DFT results

LDA predicts that a film with its surfaces parallel to the (0001) planes of niobium disilicide (roughly 13 Å in thickness, outermost Nb sites occupied by Mo) has a workfunction of 4.7 eV.
LDA predicts that a film with its surfaces parallel to the (001) planes of platinum (roughly 10 Å in thickness, outermost Pt sites occupied by Ni) has a workfunction of 5.0 eV.
r2SCAN+SOC predicts that a TiZrN<sub>2</sub>(110) slab [P4/mmm, tetragonal] (8.8 Å thick) (remark: doubtful) has a workfunction of 2.1 eV.
rVV10 gives the (010) surface of alpha-ZrSi [Pnma] (5.7 Å film) a workfunction of 3.9 eV.
PBEsol gives the (100) surface of V2Al5 [P4/mbm] (13.4 Å film) a workfunction of 4.2 eV.
PBEsol gives a TiTaSi<sub>4</sub>(110) slab [F222, orthorhombic] (4.1 Å thick) a workfunction of 4.2 eV.
LDA gives an InLiO(110) slab [P4/mmm, tetragonal] (6.2 Å thick) a workfunction of 4.1 eV.
rev-vdW-DF2 predicts that a sheet of NbBiCl [P3m1] (3 layers) (remark: doubtful) has a workfunction of 4.2 eV.